First-principles data

formula  system  functional  remark  infrared intensity per cell of a single line as high as the gain peak [km/mol]
clean alpha-Al2O3 (0001)  gain peak (mostly the C-H stretch of CH3 bonded to N; the 3rd highest in wavenumber of 3 such) in the infrared difference spectrum (after less before, reacting groups only, field normal to the surface, 20 cm-1 line width) of the step SiMe3(NMe2) → SiMe3* + NMe2*, 1.4 nm² per periodic cell  r2SCAN+rVV10  not checked against measurements; the product may have lower forms  2.7
Si(100)-(2×1), with one H on each dimer atom  gain peak (mostly the umbrella of CH3 bonded to Si) in the infrared difference spectrum (after less before, reacting groups only, field normal to the surface, 20 cm-1 line width) of the step Si-H* + SiMe3Cl → Si-SiMe3* + HCl, 1.2 nm² cell  r2SCAN+rVV10  not checked against measurements; this method's intensities are noisy on Si and Ge, and weak ones by twofold or more; the product may have lower forms  3.2
β-Si3N4(0001) functionalized with NH2 at 6.0/nm² and NH at 6.0/nm²  gain peak (mostly the scissor of NH2 bonded to Si) in the infrared difference spectrum (after less before, reacting groups only, field normal to the surface, 20 cm-1 line width) of the step N-HfCl3* + NH3 → N-HfCl2(NH2)* + HCl (earlier: HfCl4 binds at N-H and loses Cl as HCl), 1.5 nm² per periodic cell  r2SCAN+rVV10  not checked against measurements; the product may have lower forms  23
α-cristobalite SiO2(101) with 4.9 NH2 per nm²  gain peak (mostly the antisymmetric deformation of CH3 bonded to Si) in the infrared difference spectrum (after less before, reacting groups only, field normal to the surface, 20 cm-1 line width) of the step N-H* + SiMe3(NMe2) → N-SiMe3* + HNMe2, 1.6 nm² cell  r2SCAN+rVV10  not checked against measurements; one of several forms of this termination; the product may have lower forms  3.2
hydroxylated m-HfO2(-111) (2.3 terminal OH and 2.3 μ-OH per nm²)  gain peak (mostly the N-H stretch of NH bonded to C and Hf) in the infrared difference spectrum (after less before, reacting groups only, field normal to the surface, 20 cm-1 line width) of the step OH* + aniline → NHPh* + H2O, 1.3 nm² per periodic cell  r2SCAN+rVV10  not checked against measurements; the product may have lower forms  1.4
bare AlN(10-10)  gain peak (mostly the antisymmetric deformation of CH3 bonded to N; the higher in wavenumber of 2 such) in the infrared difference spectrum (after less before, reacting groups only, field normal to the surface, 20 cm-1 line width) of the step SiMe3(NMe2) → SiMe3* + NMe2*, 0.9 nm² per periodic cell  r2SCAN+rVV10  not checked against measurements; the product may have lower forms  3.2
2×1-reconstructed (100) face of germanium with one hydrogen atom chemisorbed on every dimer atom  gain peak (mostly the C-H stretch of CH3 bonded to N; the lower in wavenumber of 2 such) in the infrared difference spectrum (after less before, reacting groups only, field normal to the surface, 20 cm-1 line width) of the step Ge-H* + SiMe3(NMe2) → Ge-NMe2* + SiHMe3, 1.3 nm² per periodic cell  r2SCAN+rVV10  not checked against measurements; this method's intensities are noisy on Si and Ge, and weak ones by twofold or more; the product may have lower forms  16
clean GaN(10-10)  gain peak (mostly the N-H stretch of NH bonded to three Ga) in the infrared difference spectrum (after less before, reacting groups only, field normal to the surface, 20 cm-1 line width) of the step H2O(g) → OH* + H* (at two bonded surface atoms (bare Ga and bare N)), 1.3 nm² per periodic cell  r2SCAN+rVV10  not checked against measurements; the product may have lower forms  4.7
Si0.5Ge0.5(100)-(2×1), with one H on each dimer atom  gain peak (mostly the antisymmetric deformation of CH3 bonded to Si) in the infrared difference spectrum (after less before, reacting groups only, field normal to the surface, 20 cm-1 line width) of the step Si-H* + SiMe3(NMe2) → Si-SiMe3* + HNMe2, 1.2 nm² cell  r2SCAN+rVV10  not checked against measurements; this method's intensities are noisy on Si and Ge, and weak ones by twofold or more; one random arrangement of the alloy; the product may have lower forms  8.9